Formula, Symmetry, System, Theory, Vacuum work function [eV]
1T-chromium ditelluride, -, (0001) slab, r2SCAN+rVV10, 5.57
FeAl₃Si₂, #60, "(100) slab, spin-restricted", DFT-PBEsol, 4.60
BaCu₃Al₂, #65, (201) slab, DFT-r2SCAN, 2.96
Nb₂MoB₂, #127, (201) slab, DFT-r2SCAN, 4.39
Ca₂Pd₆Sb, #12, (100) slab, DFT-r2SCAN, 3.84
Ta₅Ge₃B, #193, (101̄0) slab, DFT-r2SCAN, 4.62
Zr₃Si, #86, (100) slab, r2SCAN+rVV10, 3.58
ScRu₂Sb, #225, (110) slab, DFT-r2SCAN, 4.03
Y₅Ge₃C, #193, (112̄0) slab, r2SCAN+rVV10, 4.01
MgZr₂In₃, #65, (151) slab, DFT-r2SCAN, 3.96
CuPtTe₄, #10, (100) slab, r2SCAN+rVV10, 4.95
ErAgSn₂, #123, (111) slab, r2SCAN+rVV10, 4.13
D022 NbPd₃, #139, (114) slab, DFT-r2SCAN, 4.53
Pd₃B, #62, (031) slab, DFT-r2SCAN, 4.96
BaTaO3, Pm-3m, (111) surface, r2SCAN+rVV10, 2.57
LiGd₄Pd₂Sb, #140, (101) slab, DFT-r2SCAN, 2.81
ThCo2Ge2, I4/mmm, (103) surface, DFT-r2SCAN, 3.96
ZrCoGa₅, #123, "(102) slab, spin-restricted", r2SCAN+rVV10, 4.43
LaPd5, P6/mmm, (11-21) surface, DFT-r2SCAN, 4.30
VMo₄Si₃, #140, (411) slab, DFT-r2SCAN, 4.35
Ba₃Pt₄As₄, #71, (015) slab, DFT-r2SCAN, 3.59
ordered Hf₀.₂Zr₀.₈C, #139, (001) slab, DFT-r2SCAN, 4.04
HfTiCu, #129, (103) slab, DFT-r2SCAN, 4.14
LaNiSi2, Cmcm, "(150) surface, no spin", DFT-r2SCAN, 3.71
Ca₃Bi₂O, #55, (100) slab, DFT-r2SCAN, 2.98
CaCuSn₃, #65, (010) slab, DFT-r2SCAN, 4.94
PrPdSn, #62, (201) slab, DFT-r2SCAN, 3.32
LaPdAs, #194, (101̄3) slab, DFT-PBEsol, 2.66
Sr3Ni2Ga9, Immm, "(130) surface, no spin", r2SCAN+rVV10, 3.65
Hf5ZrC6, C2/m, (10-1) surface, DFT-r2SCAN, 4.11
Cs5Bi4, C2/m, (001) surface, r2SCAN+rVV10, 1.89
PbInTe₂, #166, (101̄1) slab, r2SCAN+rVV10, 4.23